## In4Ga2P3As3 (space group Cm, No. 8)
DFT (r2SCAN) results
remark: doubtful: it includes the strain energy of another functional's geometry
formation energy: -0.40 eV per atom

## In2SbCl (space group R-3m, No. 166)
DFT (PBEsol) results
formation energy: -0.26 eV per atom

## LiLuO2 (space group R-3m, No. 166)
MACE-MPA-0 (machine-learned potential) results
formation energy: -3.11 eV per atom

## Co4N (space group P-43m, No. 215)
DFT (PBE) results
remark: doubtful: it includes the strain energy of another functional's geometry
formation energy: 0.33 eV per atom